{"compound": "ordered In₀.₅Ga₀.₅P", "space_group": "Cmmm, #65", "method": "HSE06", "volume per atom [Å^3/atom]": 24.1}
{"compound": "MgCd₂SeTe₂", "space_group": "P1, #1", "system": "Se-site Sb (next to 2 Cd and 2 Mg), substitution level 1/6", "method": "r²SCAN", "total spin magnetic moment of the cell [μ_B]": 1, "largest atomic spin magnetic moment [μ_B]": 0.342}